HfO₄Zr (space group #7), nitrogen-strontium pair (NO–SrHf), polar orthorhombic phase, Hf and Zr in alternate (001) planes, charge +1, on the O site with 2 Hf at 2.04 to 2.13 Å and 1 Zr at 2.17 Å, atom: Sr with 7 O at 2.27 to 2.81 Å and 1 N at 2.41 Å, part of the defect by r2SCAN meta-GGA => ground-state partial charge on strontium from Bader analysis 1.59 e